Simulation summary

| Formula | Symmetry | Case | Functional | Remark | Result |
|---|---|---|---|---|---|
| Me3SiH/bare Al(111) | - | molecularly adsorbed at 0.91 per nm² | rev-vdW-DF2 | the same calculation in r2SCAN+rVV10 missed its lab check | Ead (negative values indicate attraction to the surface) -0.41 eV |
| a Si dangling bond (backed by two O and one Ge) near the interface of SiO2 on Ge(001) | - | 1.1 Å into the amorphous SiO2 from interface 2, total charge 0, reaction: Si• + HCl → Si-Cl + H | LC-ωPBE + transition-state theory with a kT/h prefactor | one path at one site in one model; the products have a lower arrangement; not checked against measurements | log10 k_−1 (k_−1 in s⁻¹, reverse step, ZPE-corrected) at 125 °C 8.6; log10 k_−1 (k_−1 in s⁻¹, reverse step, ZPE-corrected) at 400 °C 10.6 |
| aluminum nitride (AlN) | - | Zr_Al-V_N associate, charge -2, atom: Zr with 4 N at 2.16 to 2.89 Å and 3 Al at 2.70 to 2.78 Å, part of the defect | HSE06 ΔSCF on r2SCAN geometries | such values missed their lab check, which had only other elements | Zr 3d BE shift referenced to the zirconium-on-aluminum defect with charge +1 -4.32 eV |
| Cu(111) (clean surface) | - | O atom (in OH; bonded to H, and to 3 Cu of the surface) of reacted HNO3 (split into NO2 (on Cu) and OH (on Cu)), at a coverage of 1.14/nm² | PBEsol ΔSCF on r2SCAN+rVV10 geometries | not checked against measurements; other products may be lower | O 1s CLS with the bare substrate's work function added, vs. gaseous HNO₃ (O site bonded to H and N) -5.03 eV |
| 4H-SiC | P63mc | Rh on Si's site, 4H polytype, charge 0, spin 1/2, on the hexagonal site of Si, about Cs symmetry, nucleus: Si with 4 C at 1.84 to 1.89 Å, 3.12 Å from the atom with the most spin, mean of 2 alike | HSE06 | - | atomic spin population (Voronoi partitioning) 0.011 electrons; Ns↑ − Ns↓ in the atom's PAW sphere -0.001 electrons; site-projected net spin of p character (PAW sphere) -0.002 electrons; Nd↑ − Nd↓ in the atom's PAW sphere 0.005 electrons |
| MoSi2 | P6222 | C40 structure, in tension along [2-1-10], other stresses relaxed | PBEsol | not checked against measurements; treated as a metal, though r2SCAN gives it a small gap | engineering tensile strain at peak stress 17.5 % |
| N2H4* → NH2NH* + H* on Ru(0001) precovered with 2.9 CH2CHCH2/nm² | - | simulation cell of 1.02 nm² in the surface plane | r2SCAN+rVV10//rev-vdW-DF2 | not checked against measurements | surface reaction energy ΔE, each adsorbate in its own cell -0.97 eV |
| low-cristobalite SiO₂ (101) facet carrying trimethylsilyloxy groups at 2.4/nm² and OH at 2.4/nm² | - | Cl atom (bonded to In; one of 3 alike) of intact adsorbed InCl3, at a coverage of 0.61/nm² | HSE06 ΔSCF on r2SCAN+rVV10 geometries | its lab check passed, but had no case like this; one of several forms of this termination | Cl 2p3/2 core-level binding energy (CLBE, from the surface's pre-adsorption vacuum level, aligned to one measured peak) 203.99 eV |
| In-Ga-Zn oxide (amorphous, 1:4:1 metal atomic ratio) | - | H atom (neighbours Ga at 1.54 Å (which has 3 O); nearest O at 2.52 and 2.63 Å) at an O vacancy with one H 4.3 Å away (charge 0; as H on metal; the missing O was bonded to 3 Ga; the metals nearest to the vacant site are Ga at 1.7 Å, Zn at 2.0 Å, In at 2.1 Å, Ga at 3.1 Å and Zn at 3.4 Å) | HSE06 on r2SCAN geometries | a learned potential made the glass; this form is never the stable one in HSE06 | Ns↑ − Ns↓ in the atom's PAW sphere 0.001 electrons |
| c-indium(III) oxide | - | Mo_In-V_In associate, charge +1, spin 1/2, on the In site with 6 O at a mean 2.18 Å and the In site with 6 O at a mean 2.19 Å, about C1 symmetry, nucleus: In with 6 O at 2.11 to 2.22 Å, 2.16 Å from the atom with the most spin | HSE06 | this charge is never the stable one | ¹¹⁵In nuclear quadrupole coupling constant -108 MHz; nuclear quadrupole coupling asymmetry η 0.54; atomic spin population (Voronoi partitioning) -0.006 electrons; Ns↑ − Ns↓ in the atom's PAW sphere -0.005 electrons; site-projected net spin of p character (PAW sphere) -0.007 electrons; Nd↑ − Nd↓ in the atom's PAW sphere 0.001 electrons |
| regular Si-Si bond with added S near the interface of Si₄O₅N₂ on Si(001) | - | Si side of interface 1, d = 1.0 Å | r2SCAN | one site in one model; not checked against measurements | energy released on binding a free S atom, with the defect in charge state 0 both before and after 3.74 eV; binding energy Eb with respect to a free S atom (EF at the Si VBM, Eb > 0 if bound) 3.74 eV; BE relative to gas-phase atomic S (EF = (EC + EV)/2 of Si, positive = favorable binding) 3.74 eV; sulfur binding energy referenced to the free atom for a Fermi level at the silicon conduction band edge (positive when bound) 3.74 eV |
| solid Fe(C8H10O4)(CO)3 (C8H10O4 has SMILES C=C(C(=C)C(=O)OC)C(=O)OC) | - | molecular crystal, space group P21/c, 4 formula units per primitive cell | rev-vdW-DF2 | - | ρ_calc 1.660 g/cm3; length of the crystallographic unique axis 13.332 Å; lowest optical phonon frequency at q = 0 22 1/cm |
| ZrO₂(1̄11) (monoclinic, clean surface) | - | ordered monolayer of the carboxylic acid C12H25NO2 (R-COOH → RCOO* + H*, R = 11-aminoundecyl, H* on a surface anion) | optB88-vdW on rev-vdW-DF2 geometries | not checked against measurements; a small difference, which magnifies errors | energy change per molecule added on taking the packing density from 2.25 to 4.51 per nm² (negative if energy is released) -3.1 eV |
| adlayer of atomic Rh on Rh(100) | - | surface cell area 1.16 nm² | rev-vdW-DF2 | - | work function at a coverage of 0.9 per nm² 5.12 eV; q_Bader per adsorbate (average, 0.9 nm⁻²) -0.02 e; work function at a coverage of 13.8 per nm² 5.35 eV; q_Bader per adsorbate (average, 13.8 nm⁻²) -0.04 e; work function at a coverage of 17.2 per nm² 5.33 eV; q_Bader per adsorbate (average, 17.2 nm⁻²) -0.03 e |
| the reaction Ir(EtCp)(chd)* + O* → Ir(EtCp)* + cyclo[CH(O)CHCH2CH2CHCH]* on Ir(111) precovered with 7.4 O per nm² | - | 1.61 nm² cell, chd: 1,3-cyclohexadiene | rev-vdW-DF2 | DFT didn't follow the whole path | breaking Ir-C bond distance at the TS 2.15 Å; forming C-O bond distance at the TS 2.81 Å; imaginary frequency of the transition state (magnitude, rigid slab) 128 1/cm; net Bader charge on the adsorbate in the activated complex 0.14 e; ZPE(TS) − ZPE(reactant state) 0.01 eV |
| amorphous gallium zinc oxide with an atomic Ga:Zn ratio of 1:2 | - | O atom (bonded to 4 Zn; to 3 Zn without the defect; 3.85 Å from the defect) at interstitial H (charge -1; as a hydroxyl; nearest metals Ga at 2.3 Å, Ga at 2.5 Å, Ga at 2.5 Å, Zn at 3.0 Å and Zn at 3.5 Å) | r2SCAN | such values missed their lab check; a learned potential made the glass; metals trap two of the electrons, and in HSE06 such forms are almost never as stable as charge +1 | ¹⁷O C_Q 1.83 MHz; asymmetry parameter of the nuclear quadrupole interaction 0.46 |
| a free-standing (100) film of 8 cation layers cut from tetragonal (P42/nmc) Hf0.5Zr0.5O2 | - | indexed on a 3.6 × 3.6 × 5.2 Å cell, Hf and Zr in alternate planes, with 1 NH3 taken up on each face per 37 Å² cell | r2SCAN on r2SCAN+rVV10 geometries | not checked against measurements; the bare film is only metastable; it may have no barrier to the lower form; only metastable | adsorption energy per NH₃ relative to the bare film (negative if favorable) -1.520 eV |
| GeSe₂ glass | - | reaction Ge-Se + HBr → Ge-Br + H-Se of one molecule with one Ge-Se bond, prior to gas exposure, at one typical 2.36 Å bond between the Ge to be attacked (bound to 4 Se) and the leaving Se (bound to 2 Ge, bond angle 102°) | r2SCAN+rVV10 | a learned potential made the glass | Bader effective charge of the Ge being attacked 0.96 e; AIM charge on the departing selenium atom -0.49 e |
| gallium(III) arsenide (GaAs) | - | O_As, total spin moment of 1 μB in the 0 charge state and 0 μB in the -1 charge state | r2SCAN | one charge is never the lowest (negative U); one vibration describes it poorly; from an extrapolated curve; such values missed their lab check | electron–phonon coupling strength (Huang–Rhys factor) in charge state 0, from the geometry of charge state -1 59 |
| 2 H added to a Si vacancy near the interface of a-SiO₂ deposited on a-InGaZnO₄ | - | in the amorphous SiO₂, 1.8 Å away from interface 1 | HISS | one site in one model; shallow levels aren't counted; includes a wider rearrangement of the stack | energetically favored charge state with the Fermi level at the top of the valence band of amorphous InGaZnO₄ 2 e; stable charge state with the Fermi level at the conduction band minimum of a-InGaZnO₄ -2 e |
| nickel monosilicide (NiSi) | Pnma, #62 | As–O complex, with As substituting for Si and O sitting off-center in the Ni vacancy,, MnP-type, 96-site supercell, pair separation 2.89 Å, lattice-site separation 2.39 Å, no common host neighbors, O coordinated by 3 Si | r2SCAN | - | relaxation volume change ΔV_rel on pairing -0.7 Å³; maximum host-atom displacement 0.32 Å; Bader charge on As -0.10 e; minimum As-Ni distance 2.31 Å; off-centre shift of arsenic relative to its lattice site 0.05 Å; Bader charge on O -1.73 e |
| amorphous indium zinc oxide with an atomic In:Zn ratio of 1:3 | - | O atom (bonded to 4 Zn; 3.44 Å from the defect) at an O vacancy (charge +2; the missing O was bonded to 1 In and 3 Zn; nearest metals Zn at 2.1 Å, Zn at 2.1 Å, In at 2.5 Å, Zn at 2.8 Å and In at 3.3 Å) | LAK on r2SCAN geometries | such values missed their lab check; a learned potential made the glass | ¹⁷O C_Q -1.67 MHz |
| amorphous indium gallium oxide with an atomic In:Ga ratio of 1:5 | - | O atom (bonded to 3 Ga; 3.36 Å from the defect) at interstitial H (charge +1; as a hydroxyl; nearest metals Ga at 2.3 Å, Ga at 2.6 Å, Ga at 2.8 Å, Ga at 2.8 Å and Ga at 2.8 Å) | LAK on r2SCAN geometries | such values missed their lab check; a learned potential made the glass; the sign means little, as η is near 1 | ¹⁷O C_Q 3.41 MHz |
| reaction TiCl4* → TiCl3* + Cl* on Al-terminated γ-TiAl(110) precovered with 8.8 Cl per nm² | - | surface cell area 1.37 nm² | harmonic transition-state theory on RPBE//rev-vdW-DF2 | the surface itself rearranges; the layer has a lower arrangement that the search missed; the layer rearranges into a higher form than its reference, and a lower one may exist; the search may have missed a lower arrangement of the layer; may include a further rebuilding of the surface; the layer is metastable; only an estimate, as no saddle converged; may be too fast, as any rise to the separated fragments isn't counted; the reactant is unbound in this method, so this means little | log₁₀ of the forward rate constant kf (s⁻¹) at 200 °C -31.1; log₁₀ of the forward rate constant kf (s⁻¹) at 300 °C -23.7; log₁₀ of the forward rate constant kf (s⁻¹) at 400 °C -18.6 |
| carbon (C) | Fd3̄m, #227 | Be_C-O_C associate, charge +1, spin 1/2, about Cs symmetry, nucleus: C with 3 C at 1.50 to 1.53 Å and 1 Be at 1.63 Å, 2.71 Å from the atom with the most spin, mean of 2 alike | HSE06 | - | A_iso(¹³C) 16.9 MHz; ¹³C anisotropic hyperfine parameter b (A∥ = a + 2b) 8.37 MHz; atomic spin population (Voronoi partitioning) 0.062 electrons; Ns↑ − Ns↓ in the atom's PAW sphere 0.004 electrons; site-projected net spin of p character (PAW sphere) 0.042 electrons |
| amorphous Ga-Zn oxide (Ga:Zn = 1:1) | - | Ga atom (neighbours O at 1.81, 1.82 and 1.88 Å; H at 1.60 Å; nearest metal Ga at 3.14 Å; 1.6 Å from the defect) at interstitial H (charge -1; as H on metal; nearest metals Ga at 1.6 Å, Zn at 1.7 Å, Zn at 2.7 Å, Ga at 2.7 Å and Ga at 3.2 Å) | r2SCAN | such values missed their lab check; a learned potential made the glass; usually not the lowest form at this charge; includes a lasting rearrangement of the glass; the sign means little, as η is near 1 | ⁷¹Ga quadrupole coupling C_Q (eQV_zz/h) 13.2 MHz; asymmetry parameter of the nuclear quadrupole interaction 0.93 |
| Ga₂O₃ in the amorphous phase | - | O atom (bonded to 3 Ga; 2.72 Å from the defect) at an O vacancy holding one H (charge -1; as H on metal; the missing O was bonded to 3 Ga; nearest metals Ga at 1.7 Å, Ga at 1.9 Å, Ga at 2.1 Å, Ga at 3.1 Å and Ga at 3.3 Å) | HSE06 on r2SCAN geometries | such values missed their lab check; a learned potential made the glass; metals trap two of the electrons; includes a lasting rearrangement of the glass | ¹⁷O C_Q 5.82 MHz |
| sinoite (disilicon dinitride oxide) | - | Al_Si-O_N associate, charge +1, spin 1/2, about C1 symmetry, nucleus: Si with 1 O at 1.60 Å and 3 N at 1.70 to 1.76 Å, 1.76 Å from the atom with the most spin | DD-PBE0 on HSE06 geometries | the isotropic part lacks core polarization | isotropic ²⁹Si hyperfine parameter A_iso 26.2 MHz; anisotropic ²⁹Si hyperfine constant b (A∥ = a + 2b) -0.21 MHz |
| aqueous-phase scission of the tin–oxygen bond in Sn(OH)₃-OSn(OH)₃ (a molecular model for SnO₂) by the OH⁻ ion | - | reactants plus 3 explicit H2O, etchant conc. 1 M, hydrolysis route | PBE0-D3(BJ)/SMD//B3LYP-D4 | this method missed its lab check; the change with temperature is unreliable; the metal has fewer neighbors than in many solids, so may react far more easily than its film; the metal may hold too few waters; ωB97M-V's barriers on metals are below measured ones; forms with a further bridge, which can be much lower, were left out | per-bond log10 TST rate (rate in s⁻¹) for 1 M etchant at T = 80 °C 6.4 |
| Ga on Hf's site near the interface of amorphous HfO2 on amorphous In3GaZn2O8 | - | 1.9 Å into the amorphous HfO2 from interface 1, at a site bonded to 8 O, Fermi level at the VBM of amorphous In3GaZn2O8, against α-Ga and hcp Hf | r2SCAN | one site in one model; not checked against measurements | ΔHf (q = 0) 7.23 eV; ΔHf (q = -1) 7.36 eV |
| clean amorphous InGaZnO₄ after addition of HCl at 7.7 nm⁻² | - | recoil ejection of ZnCl from the surface, E_kick = 5.208 eV away from the surface along its normal, on ZnCl as a whole incl. bridging ligands, single run, 1 Zn-O, 2 Zn-Cl and 1 Cl-Zn anchoring bonds, Zn 0.91 Å below the topmost atom, 1.16 nm² cell, 0 K | r2SCAN molecular dynamics | may be off, as the trajectory didn't conserve energy well; a learned potential made the glass | increase in potential energy at t = 227.8 fs 3.20 eV; increase in potential energy at t = 284.8 fs 3.62 eV |
| alpha-aluminum oxide | - | Y_Al-Y_Al associate, charge -1, spin 1/2, about C1 symmetry, nucleus: Al with 6 O at 1.79 to 2.05 Å, 4.91 Å from the atom with the most spin | PBEsol on HSE06 geometries | the isotropic part lacks core polarization | ²⁷Al isotropic hyperfine coupling constant 65.0 MHz; b(²⁷Al) = (A∥ − A_iso)/2 1.62 MHz |